First-principles data

When Gd₂GeNi₈Si in Immm is calculated with HISS, the N(E) within ~0.4 eV of EF is 0.375 states/eV per atom, the spin polarization around the Fermi energy is 3.51 % and the highest spin magnetic moment among all atomic sites is 7.084 Bohr magnetons.

When Nb4PdPt3Ge4 in Pm is calculated with DFT-PBEsol, the longitudinal wave velocity of the polycrystalline aggregate is 5.043 km/s, the polycrystalline transverse sound velocity is 2.407 km/s and the Debye temperature from elastic constants is 321.9 K.

We ran vdW-DF3-opt2 on the (010) surface of ZrPdSn in Pnma (4.5 Å film) and found that its N(E) within ~0.2 eV of EF is 0.822 states/eV per atom.

When a neutral O vacancy (site 2 of 4) in InCu3Ga4O8 in Pmm2 (32-atom cell) is calculated with DFT-PBEsol, the calculated ε(lowest unoccupied) − ε(highest occupied) is 0.000 eV.

When the PdScSi (0 0 1) surface in Pnma (3.7-Å-thick slab) is calculated with DFT-r2SCAN, the N(E) within ~0.2 eV of EF is 0.732 states/eV per atom.

When Co₅Fe₃Pt in Imm2 is calculated with PET-OMat-S (machine-learned potential), the Debye temperature from elastic constants is 372.6 K.

We ran DD-r2SCANH on CdCl₆Sn in R-3 and found that its calculated widest DOS gap near the Fermi level EF is 4.316 eV and its calculated ε(lowest unoccupied) − ε(highest occupied) is 4.316 eV.

When PPd₄ in I4₁/a is calculated with MACE-MPA-0 (machine-learned potential), the formation energy per atom is -0.39 eV atom⁻¹.

We ran DFT-r2SCAN on substitutional copper on the silver site in AgF₆Rh in R-3 (substituted fraction x = 1/4) and found that its N(E) within ~0.4 eV of EF is 0.477 states/eV per atom, its spin polarization around the Fermi energy is -81.22 %, its total spin magnetic moment of the cell is 8 Bohr magnetons and its highest spin magnetic moment among all atomic sites is 0.916 Bohr magnetons.

We ran DFT-HSE06 on neutral antisite platinum on the rhodium sublattice in In₂Pt₅Rh in Pbam (32-atom cell, μi = μi(pure element)) (remark: doubtful: it includes the strain energy of another functional's geometry) and found that its formation energy E_f is -0.32 eV.

When Au₈GeO₈Si in P-4 is calculated with DFT-PBEsol (remark: doubtful: two programs disagree under PBEsol), the formation energy per atom is -0.51 eV atom⁻¹.

When an ultrathin sheet of titanium trisulfide in Cmcm (2 layers thick) is calculated with DFT (LDA), the ionization potential (IP) is 5.32 eV.

When substitutional tantalum on the vanadium site in CuMgO₄V in Cmcm (substituted fraction x = 1/4) is calculated with DFT-HSE06, the calculated widest DOS gap near the Fermi level EF is 2.675 eV and the calculated ε(lowest unoccupied) − ε(highest occupied) is 2.675 eV.

When PbPd₄Sc₄Sn in P4/m is calculated with DFT-r2SCAN, the density is 8.058 g/cm^3, the average distance from each atom to its closest neighbor is 2.798 Å, the cell parameter a is 7.601 Å, the lattice parameter c is 3.322 Å, the mean Sn–neighbor distance (14 nearest neighbors) is 3.177 Å and the mean Pb–neighbor distance (14 nearest neighbors) is 3.230 Å.

When the (101) surface of PtAl4Ge in P4/mmm (6.9 Å film) is calculated with BLYP, the electron work function is 3.28 eV.

When a (110) film of Fe2Ge (about 11 Å thick, with Mn for the outermost Fe) is calculated with DFT-r2SCAN, the net spin moment is 1.97 μB/atom.

When a (001) thin film of Ag₃Au₄In₂ (film thickness ~8 Å, plane indexed on the ordered lattice) is calculated with DFT (LDA) (remark: doubtful), the N(E) within ~0.2 eV of EF is 0.367 states/eV per atom.

When a neutral Y vacancy in YPd5Te in P4/mmm (28-atom cell) is calculated with r2SCAN+SOC, the N(E) within ~0.4 eV of EF is 0.367 states/eV per atom.

We ran PBE0 on a neutral S-on-Se antisite in Hg2SSe in P3m1 (36-atom cell) and found that its calculated widest DOS gap near the Fermi level EF is 0.983 eV and its calculated ε(lowest unoccupied) − ε(highest occupied) is 0.983 eV.

We ran DFT-r2SCAN on the CrNiP (0 1 0) surface in Pnma (7.0-Å-thick slab) (remark: not the ground state) and found that its electron work function is 4.60 eV.

We ran WC on CuAl2-type NiTa₂ (remark: doubtful: it includes the strain energy of another functional's geometry) and found that its formation energy per atom is -0.25 eV atom⁻¹.

We ran DFT-PBEsol on a neutral missing nitrogen atom (site 2 of 5) in B₃Ga₂N₅ in Cm (30-site supercell) and found that its calculated widest DOS gap near the Fermi level EF is 1.470 eV and its calculated ε(lowest unoccupied) − ε(highest occupied) is 0.000 eV.

We ran DFT-r2SCAN on substitutional gallium on the lead site (next to 3 S and 3 Te) in Pb₇S₂Te₅ in P-1 (substituted fraction x = 1/14) (remark: doubtful: the result may have an error that comes from the set-up or the analysis) and found that its average distance from the impurity site to the 6 nearest atoms is 2.945 Å.

When AsAuCuK₄P in Cm is calculated with MS1, the formation energy per atom is -0.46 eV atom⁻¹.